Simulation summary

* Fe₅CoAl₆ intermetallic [P2/m]: DFT-r2SCAN formation energy from the elements -0.24 eV per atom
* La₂Mg₄CoPt intermetallic [Amm2]: DFT-r2SCAN formation energy from the elements -0.38 eV per atom
* CsBiP₂S₆ [P2₁]: r2SCAN+rVV10 formation energy from the elements -0.65 eV per atom
* In₂USnO₈ (indium uranium tin oxide) [Cmmm]: DFT-r2SCAN formation energy from the elements -2.29 eV per atom
* Ag₄SF₃ [P2/c]: DFT-r2SCAN formation energy from the elements -0.89 eV per atom
* RbAs₂F₇ [P1]: DFT-r2SCAN formation energy from the elements -2.44 eV per atom
* La₃Cu₉Ga₂ intermetallic [Immm]: DFT-r2SCAN formation energy from the elements -0.22 eV per atom
* Rb₃NpPu₂Te₆ (rubidium neptunium plutonium telluride) [C2/m]: r2SCAN+rVV10 formation energy from the elements -1.45 eV per atom
* NaNpO₃ (sodium neptunium oxide) [Cc]: r2SCAN+U formation energy from the elements -2.88 eV per atom
* TaV₃C₂As₂ [P3m1]: DFT-r2SCAN formation energy from the elements -0.62 eV per atom
* Ba₂CdNpO₆ (barium cadmium neptunium oxide) [P2₁/c]: DFT-r2SCAN formation energy from the elements -2.89 eV per atom
* La₈CoCu₂ intermetallic [C2/m]: DFT-r2SCAN formation energy from the elements -0.03 eV per atom